With r2SCAN meta-GGA, we obtain for hcp Ru(0001) with an ordered adlayer of one H atom per primitive surface cell ((1×1) surface cell) (remark: not checked against measurements; the layer's order was imposed; the layer has no moiré or disorder to scatter from) an interband share of electron reflection of 0.06.
Calculations on CH3 adsorbed on Si-terminated ZrSi2(021) (axes c < a < b) with rev-vdW-DF2 (remark: this method missed its lab check) yield a binding energy to the surface (negative if bound) of -2.82 eV and a formation energy with CH4(g) and H2(g) as reference states of -0.36 eV.
Calculations on inward diffusion of Si at the Ta(110) surface (1.6 Si atoms/nm², from its most stable site on the surface to that 2.15 to 4.3 Å deep) with RPBE + harmonic transition-state theory on rescaled rev-vdW-DF2 geometries and vibrations (remark: not checked against measurements; the saddle leads to a state with a displaced host atom) yield a log₁₀ rate constant (s⁻¹) at 200 °C of -31.2, a log₁₀ rate constant (s⁻¹) at 300 °C of -23.6 and a log₁₀ rate constant (s⁻¹) at 400 °C of -18.3.
Calculations on atomic Si adsorbed on Si-terminated Mo3Si(110) with rev-vdW-DF2 (remark: this method missed its lab check) yield a formation energy with SiH4(g) and H2(g) as reference states of -0.57 eV.
With HSE06 (partly with r2SCAN force constants) + T-matrix and Boltzmann transport, we obtain for a Cu dopant on an Al site (Cu_Al) in zincblende AlSb (q = -2, defect density 1×10²⁰ cm⁻³, without phonon-carrier scattering) (remark: the same calculation in r2SCAN missed its lab check on dopants that give free carriers; the defect's scattering is probably a little low) a κ_L (300 K, defect IFC perturbation only) of 43.7 W m⁻¹ K⁻¹.
With r2SCAN+rVV10//rev-vdW-DF2, we obtain for Mo(CH3C(CH2)(CH3)N)((CH3)3CN) adsorbed on Mo(111) (remark: the same calculation in rev-vdW-DF2 missed its lab check) a ΔE_form (ref. Mo(s), CH4(g), NH3(g), H2(g)) of 2.95 eV.
With rev-vdW-DF2, we obtain for cleavage of bromine from surface-bound SiBr3CH3, with SiBr2CH3 and Br both staying adsorbed, on TaSi2(10-12) terminated by silicon (remark: not checked against measurements) a ΔE_rxn (species adsorbed separately) of -1.11 eV.
With r2SCAN+rVV10, we obtain for cation–anion codoped Pca2₁ ZrO2 (Al on 6.25% of cation sites, F on 3.12% of anion sites) (stress-free, one Zr30Al2O62F2 SQS, homogeneous ferroelectric reversal, oxygen shifting across the cation planes via the Pbcm phase) a mean anion–cation relative displacement of 0.771 Å and an effective charge per anion over the polarization reversal path of -1.95 e.
With r2SCAN+rVV10, we obtain for the band of the symmetric C-H stretch of CH3 bonded to Si (3 modes per cell) at the reacting site after the step O-H* + SiMe3(NMe2) → O-SiMe3* + HNMe2 on dried amorphous SiO2 surface exposing strained silicon atoms and bearing 1.4 free OH groups per square nanometer (slab model with a cell area of 1.5 nm²) (remark: such values missed their lab check in r2SCAN+rVV10; one small patch, and a learned potential made the glass; the product may have lower forms) a harmonic wave number of the lowest-energy mode in the band of 3006 1/cm and a maximum harmonic wavenumber among the band's modes of 3017 1/cm.
With r2SCAN meta-GGA, we obtain for a Ga atom (with a share of the trapped electrons; neighbours O at 1.86, 1.91 and 1.93 Å; nearest metal In at 2.80 Å; 1.83 Å from the defect) at an O vacancy holding one H (charge -1; as H on metal; the missing O was bonded to 1 In, 1 Ga and 1 Zn; nearest metals In at 1.7 Å, Ga at 1.8 Å, Zn at 2.1 Å, Zn at 2.8 Å and Ga at 3.1 Å) in amorphous phase of InGaZnO4 (3 K/ps quench) (remark: such values missed their lab check; a learned potential made the glass; metals trap two of the electrons, and in HSE06 such forms are almost never as stable as charge +1) a C_Q (e²qQ/h) of ⁷¹Ga of 8.8 MHz and an asymmetry parameter of the nuclear quadrupole interaction of 0.77.
With r2SCAN+rVV10, we obtain for GaEt3 adsorbed on Si(100)-(2×1), with one OH and one H on each dimer, and every OH on the same side of the row (intact molecule, surface coverage 0.85 nm^-2) a shortest Ga-O bond length between adsorbate and surface of 2.16 Å and a largest change in Ga–C bond distance upon adsorption of 0.028 Å.
With B3LYP-D4/C-PCM, we obtain for the sixth transition state in the aqueous cleavage of the Si-N bond of Si(NH2)3-NHSiH3 (a cluster model of silicon nitride) by H2SO4 (3 further explicit waters, etchant at 1 mol/L, its parts already together, associative path; at this point: H transfer) a Si–N distance to the leaving group of 1.961 Å and an abs(ν_imag) of 976 1/cm.
With r2SCAN+rVV10, we obtain for an isolated slab with 6 metal-atom layers built from bulk P42/nmc HfO2 in the (110) orientation (2 adsorbed NH3 per face per 26 Å² surface unit cell, indices based on a 3.6 × 3.6 × 5.2 Å unit cell) (remark: not checked against measurements; the film left that phase as it relaxed, and what it became depends on the search; the phase may yet survive in DFT) a mean cation–NH2 bond distance for 2-fold coordinated NH2 at the surface of 2.33 Å, a mean Bader charge q_B of surface NH2 species shared by 2 metal centres of -0.65 e, a mean d(M–NH3) for surface NH3 bonded to 1 cation of 2.47 Å, a mean QTAIM charge of surface NH3 with 1 nearest-neighbour cation of 0.03 e, an average surface M–O_2c bond length of 1.99 Å and an average Bader charge of surface O_2c of -1.27 e.
With r2SCAN-D4//ωB97X-D3(BJ), we obtain for the gas-phase addition WO2Cl2 + NH3 → WO(NH2)(OH)Cl2 (remark: not checked against measurements) an enthalpy of activation at 298 K (singlet pathway, from separated reactants) of 57.5 kJ/mol.
With r2SCAN+rVV10, we obtain for a substrate-free Hf0.5Zr0.5O2 film 6 cation layers thick, cut parallel to the (100) plane of the monoclinic P21/c crystal (Hf/Zr on alternate atomic planes, both surfaces substituted, each with 1 × (3 O → 2 N) per 27 Å² cell) (remark: not checked against measurements) an ECoN in cation layer 1 from the surface (mean of both sides) of 4.6, an ECoN in cation layer 2 from the surface (mean of both sides) of 6.6 and an ECoN in cation layer 3 from the surface (mean of both sides) of 6.8.
With HSE06 on r2SCAN+rVV10 geometries, we obtain for ZrO2 in the tetragonal P42/nmc structure with Ca replacing 3.12% of the cations, charge-balanced by vacancies on 1.56% of the O sites (σ = 0, single SQS configuration, Zr31CaO63) (remark: not checked against measurements) a calculated band-gap energy (counting any defect levels) of 5.51 eV.
With transition-state theory with Eckart tunneling on ωB97M-V//ωB97X-D3(BJ), we obtain for the gas-phase reaction Ru(chd)(CO)2 + Si(OH)3(Si(OH)3) → Ru(Si(OH)3)2(chd)(CO)2 (second reactant: a molecular model of an oxygen vacancy, which is an Si-Si bond; surface modeled: silica; chd: 1,3-cyclohexadiene) (remark: not checked against measurements; overstated, as the saddle lies below the reactants) a log10 k_HPL at 100 °C (k in cm³/molecule/s) of -14.5, a log10 k_HPL at 200 °C (k in cm³/molecule/s) of -15.1, a log10 k_HPL at 300 °C (k in cm³/molecule/s) of -15.4 and a log10 k_HPL at 400 °C (k in cm³/molecule/s) of -15.6.
With HSE06 hybrid DFT, we obtain for the N-N pair (N_O–N_O) in alpha-Al2O3 (R-3c, No. 167) (charge +2, spin 1, about C1 symmetry, nucleus: Al with 5 O at 1.85 to 1.97 Å and 1 N at 2.01 Å, 2.79 Å from the atom with the most spin) an e²qQ/h of ²⁷Al of 3.56 MHz, a nuclear quadrupole coupling asymmetry η of 0.30, a Voronoi spin population of the atom of 0.035 electrons, a PAW-sphere s spin population of the atom of 0.006 electrons, a net p-electron spin within the atom's projector augmented-wave sphere of 0.013 electrons and a d-orbital spin population in the atom's PAW sphere of 0.008 electrons.
Calculations on regular O atom near the a-SiO2/a-InGaZnO4 interface (model 2) (0.4 Å into the amorphous SiO2 from interface 1, total charge +1, reaction: O-H → H on another O, sought towards the channel's middle) with HSE06 hybrid DFT (remark: one path at one site in one model; not checked against measurements) yield an E_TS − E_IS of 0.21 eV, an activation energy of the reverse reaction of 0.23 eV and an energy change of the reaction (products minus reactants) of -0.02 eV.
Calculations on one K adatom on free-standing monolayer 1H-MoS2 with one Mo replaced by Nb with RPBE on r2SCAN+rVV10 geometries (remark: the same calculation in r2SCAN+rVV10 missed its lab check) yield an E_ads at the most favorable site, referenced to the isolated atom, positive for binding of 3.14 eV, a transition-state energy relative to the isolated atom, for passage through the sheet of 9.03 eV, a most favourable site energy, adatom on the perfect sheet taken as zero of -1.92 eV and an energy relative to an adatom on the pristine sheet at the transition state for passing through of 10.25 eV.
With r2SCAN+rVV10, we obtain for the reaction Si-CH3 + H2O → Si-OH + CH4 of one molecule with one Si-CH3 bond in hydrogenated amorphous silicon carbon nitride (SiCN:H) with 39 at.% H (model composition Si36N22C28H54) (a single 1.85 Å bond, picked for its low product energy, between the attacked Si (bound to 2 N, 2 C) and the leaving C (bound to 3 H, 1 Si, angles to the bond 108°, 110°, 114°)) (remark: not checked against measurements; the glass is a bond-switching model) an energy of the unreacted molecule adjacent to the bond vs. the isolated molecule and guest-free glass of -0.46 eV.
With r2SCAN+rVV10, we obtain for initially bare AlN(10-10), after adsorbing 4.3 HCl per nm² (0.93 nm² cell) (remark: from a provisional projection) an ICOHP_avg,before of retained Al–N back bonds for surface Al that ends up bonded to 1 added Cl of -6.41 eV and an average Al-N back-bond ICOHP after surface modification (unbroken bonds, surface Al with 1 added Cl) of -5.40 eV.
Calculations on the Cd–Re pair (neutral atoms, isolated) (lowest-lying state found, central collision (b = 0), energy in the centre-of-mass frame) with scalar-relativistic Hartree-Fock (remark: not checked against measurements; lacks spin-orbit coupling, which matters here) yield a minimum approach distance at an energy of 1 eV of 2.659 Å, a minimum approach distance at an energy of 3 eV of 2.256 Å, a minimum approach distance at an energy of 10 eV of 1.882 Å, a minimum approach distance at an energy of 30 eV of 1.570 Å and a minimum approach distance at an energy of 100 eV of 1.237 Å.
Calculations on a free-standing (110) nanofilm (thickness 1.05 nm) of RuAl (Pm-3m, No. 221) (5 atomic planes, ordered array of 7.9 F adatoms per nm² on the upper surface, at 300 K, current flow in the [1-10] direction) with RPBE on rescaled r2SCAN geometries (remark: not checked against measurements; functionals differ widely on its moments) yield a ballistic-limit G/W of 10.3 G₀/nm, a G_ballistic/A of 0.748 ×10¹⁵ S/m², a Sharvin conductance per unit area relative to the bulk value of 0.563, a CRTA conductivity divided by the bulk value at identical τ of 0.338 and a ballistic conductance normalized to the clean-film value in the same crystallographic direction of 0.824.